Relaxed structures from a DFT study of the gas-phase oxidative addition Ir(hfac)(CO) + CH3CH2I → Ir(C2H5)(hfac)I(CO); hfac: hexafluoroacetylacetonate

They can include metastable forms and fragments. Learned potentials proposed many of the starting structures.

A free molecule (8 C, 6 F, 6 H, 1 I, 1 Ir and 3 O atoms, singlet), relaxed in ωB97X-D3(BJ):
25
pbc="F F F"
Ir 0.527 0.567 1.728
C -0.646 -1.115 1.909
H 0.007 -1.973 1.686
H -0.974 -1.184 2.956
C -1.837 -1.062 0.97
H -1.536 -1.049 -0.088
H -2.473 -0.188 1.167
H -2.447 -1.969 1.121
C 1.556 -0.102 3.1
O 2.192 -0.516 3.951
I -0.767 1.957 3.459
O -0.539 1.519 0.24
C -0.42 1.333 -1.002
C 0.441 0.459 -1.672
H 0.4 0.411 -2.757
C 1.376 -0.336 -0.997
O 1.594 -0.416 0.24
C 2.299 -1.267 -1.815
F 2.115 -1.135 -3.137
F 2.053 -2.545 -1.488
F 3.582 -1.001 -1.543
C -1.397 2.203 -1.824
F -1.2 3.498 -1.553
F -1.247 2.025 -3.146
F -2.66 1.886 -1.504

The reactants' complex (8 C, 6 F, 6 H, 1 I, 1 Ir and 3 O atoms, singlet), relaxed in ωB97X-D3(BJ):
25
pbc="F F F"
Ir -0.974 1.098 1.009
C -1.191 2.581 2.048
O -1.314 3.506 2.72
O -0.37 2.205 -0.581
C 0.017 1.759 -1.69
C 0.131 0.422 -2.107
H 0.5 0.216 -3.108
C -0.21 -0.646 -1.281
O -0.664 -0.613 -0.1
C -0.047 -2.087 -1.803
F 0.523 -2.141 -3.014
F 0.717 -2.8 -0.955
F -1.245 -2.689 -1.881
C 0.414 2.885 -2.668
F 0.783 2.411 -3.87
F 1.444 3.587 -2.17
F -0.614 3.724 -2.854
C 1.078 -1.534 2.844
H 1.265 -1.083 3.829
H 1.308 -0.786 2.071
H 1.763 -2.388 2.716
C -0.351 -2.021 2.713
H -0.564 -2.451 1.728
H -0.643 -2.73 3.499
I -1.756 -0.426 2.905
